beta-ZrNCl | r2SCAN+D3 | calculated minimum vertical gap of the isolated monolayer minus its band gap: 0.26 eV | IP of the freestanding monolayer: 6.94 eV | work function difference ΔΦ between the two faces of a free-standing layer: 0.00 eV | calculated band gap increase from bulk to freestanding monolayer: 0.14 eV | net sheet magnetisation of a free-standing layer: 0 μB per nm²
Li3Co2Fe2O8 (C2/m) | PBE+U | mass density: 4.53 g/cm³
cubic SrF2 (Fm-3m) | DFT-PBE | mass density: 4.15 g/cm³ | cohesive energy Ec: 5.24 eV per atom; vs measured: density 4.24 g/cm³ (theoretical full density), cohesive energy 5.29 eV per atom (fluorite)
Ba3InN (C2/m) | r2SCAN+rVV10 | mass density: 5.10 g/cm³ | cohesive energy Ec: 3.46 eV per atom | DOS at the Fermi level: 0.408 per eV per atom
La2NiO3F2 (Cccm) | DFT-PBE | calculated band gap Eg: 0.68 eV
CsLiSe (P213) | DFT (r2SCAN) | volume per atom: 30.4 Å3/atom
Rb3K2Mn3F12 (P2) | r2SCAN+U | net magnetization: 0.20 μ_B/atom
Na3Co2SiO6 (C2/m) | DFT (r2SCAN) | net magnetization: 0.08 μ_B/atom
YAuO2 (R-3m) | hybrid DFT (HSE06) | volume per atom: 16.5 Å3/atom
As3PO2S4 (P21/m) | r2SCAN+D4 | volume per atom: 22.9 Å3/atom
weissbergite (TlSbS2) (P-1) | DFT (r2SCAN) | calculated direct gap Eg^dir: 1.74 eV; vs measured: smallest direct gap 1.69 eV (300 K, reflectivity)
LuRuCdH6 (F-43m) | isotropic Eliashberg theory in PBEsol | superconducting critical temperature Tc from the isotropic Eliashberg equations: 96.8 K
Ru2FeSn (Fm-3m) | DFT (r2SCAN) | ΔHf: -0.10 eV per atom
MnFe2O4 (R3m) | hybrid DFT (HSE06) | net magnetization: 0.71 μ_B/atom; vs measured: MnFe2O4 (Fd-3m): saturation moment per atom 0.714 μB (extrapolated to 0 K)
Ba5H2Se3F10 (P1) | r2SCAN+rVV10 | volume per atom: 18.3 Å3/atom
MgRh6As4 (P-6m2) | the RPA on formation and cohesion (on PBEsol's orbitals) | cohesive energy in the random-phase approximation: 4.66 eV per atom
RbRuBrF5 (Amm2) | r2SCAN+rVV10 | net magnetization: 0.00 μ_B/atom
Pa3USb5 (P63/mcm) | r2SCAN+rVV10 | ΔHf: -0.64 eV per atom
Ag2HgS2 (C2/m) | r2SCAN+D4 | ΔHf: -0.17 eV per atom
RbPbVO4 (P63) | DFT (r2SCAN) | calculated band gap Eg: 3.45 eV
Be3Al2C3 (P63/mmc) | DFT (r2SCAN) | volume per atom: 8.8 Å3/atom
infinite-layer SrCuO2 (P4/mmm) | r2SCANh | calculated band gap Eg: 1.48 eV; vs measured: SrCuO2 (phase not stated): optical gap 1.8 eV
FeWCl6 (P2) | r2SCAN+U+rVV10 | volume per atom: 22.6 Å3/atom
LiVCrH6 (F-43m) | DFT (r2SCAN) | mass density: 3.58 g/cm³ | cohesive energy Ec: 2.69 eV per atom
GdScSi2 (Pmmn) | DFT-PBE | volume per atom: 20.2 Å3/atom
orthorhombic CsPbBr3 | hybrid DFT (HSE06) | calculated direct gap Eg^dir: 2.65 eV
Sc2B3C (Pmm2) | r2SCAN+rVV10 | shear modulus: 222 GPa | modulus of elasticity: 497 GPa
Li2BaSrH6 (Fm-3m) | G0W0 from r2SCAN, before the exciton | calculated G₀W₀ quasiparticle gap (excitonic effects neglected): 4.12 eV
Nowotny–Juza LiCdAs | DFT (r2SCAN) | net magnetization: 0.00 μ_B/atom
Ca2Hf2Si2C (I4/mmm) | DFT (r2SCAN) | mass density: 5.64 g/cm³ | decomposition energy (negative if stable): 103 meV/atom | cohesive energy Ec: 5.52 eV per atom | DOS at the Fermi level: 0.16 per eV per atom
LiFeP3O9 (P1) | r2SCAN+U | mass density: 2.37 g/cm³
PaRh3B (Pm-3m) | DFT (r2SCAN) | net magnetization: 0.18 μ_B/atom